DFT results

[r2SCAN] LaPdNi₃B in P6/mmm, No. 191: electronic density of states near the Fermi level (within about 0.4 eV) = 0.439 states/eV per atom
[r2SCAN] L12 Ni₃Sn in Pm3̄m, No. 221, Ir replacing Ni (Ir_Ni), doped with 8.33% iridium: length of lattice vector a = 3.718 Å, average of the 12 shortest interatomic distances from the doping site = 2.659 Å, relative change in volume per atom = 2.430 %
[PBEsol] ordered Ga₀.₄Al₀.₆P(112̄0) surface in R3m, No. 160, 5.8-Å-thick slab: valence band maximum below the vacuum level = 5.58 eV
[HSE06] Y₂RhAl₄Ge₂(100) surface in I4/mmm, No. 139, 6.2-Å-thick slab: WF = 4.13 eV
[PBEsol] La₃MnGa₃Ge₂(101̄0) surface in P6̄2m, No. 189, 12.4-Å-thick slab (remark: not the ground state): electronic density of states near the Fermi level (within about 0.2 eV) = 0.696 states/eV per atom, spin polarization P close to the Fermi level = -28.45 %, maximum spin magnetic moment on a single atom = 2.735 μB
[PBEsol] Mo₆MnFeAl₄C₄ in Cm, No. 8: heat of formation = -0.21 eV/atom
[r2SCAN+D3(BJ)] BaSe₂O₅ in C2/c, No. 15, neutral Cu in an interstitial position (Cuᵢ), 32-atom supercell: maximum host-atom displacement = 0.836 Å
[HSE06] AgSbO₃ in C2/m, No. 12, neutral antisite Ag on the Sb sublattice (Ag_Sb), pure-element reservoirs, 30-atom supercell (remark: doubtful: it includes the strain energy of another functional's geometry): energy of formation = 7.98 eV
[HSE06] chalcopyrite ZnGeAs₂ in I4̄2d, No. 122, Se replacing Ge (Se_Ge), sublattice concentration 1/8 (remark: doubtful: it includes the strain energy of another functional's geometry): substitutional energy = 2.25 eV
[LDA+U] hexagonal perovskite Ba₅Nb₄O₁₅, Mn replacing Nb (Mn_Nb) (3-fold site), sublattice concentration 1/4: total magnetic moment per cell = 2 μB, maximum spin magnetic moment on a single atom = 2.386 μB
[LDA] AuCu₂Zn in P4/mmm, No. 123, neutral Cu vacancy (V_Cu), pure-element reservoirs, 32-atom supercell (remark: doubtful: it includes the strain energy of another functional's geometry): energy of formation = 1.21 eV
[r2SCAN+SOC] Zr₂GaSb₃ in P4̄m2, No. 115: electronic density of states near the Fermi level (within about 0.4 eV) = 0.349 states/eV per atom
[PBEsol] ScHf₂Fe₉ in R3̄m, No. 166, neutral Hf vacancy (V_Hf), pure-element reservoirs, 36-atom supercell (remark: doubtful: it relaxed to a cell whose proportions differ from the given one's by over 8%): energy of formation = 4.14 eV
[MS-B86bl] CoNi2Te2 in Ibam, (110) surface, 10.3 Å film: electronic density of states near the Fermi level (within about 0.2 eV) = 0.712 states/eV per atom
[LDA] epsilon-InSe, Pd replacing Se (Pd_Se) (site 1 of 2), sublattice concentration 1/16 (remark: doubtful: it includes the strain energy of another functional's geometry): substitutional energy = 1.37 eV
[HSE06+D3] ordered Hf₀.₄Zr₀.₆S₁.₄Se₀.₆ in Cm, No. 8, 2D sheet, 1-layer: mean nearest-neighbour distance = 2.568 Å, out-of-plane distance between the outermost atoms = 3.297 Å, length of lattice vector a = 3.685 Å, cell length b = 31.87 Å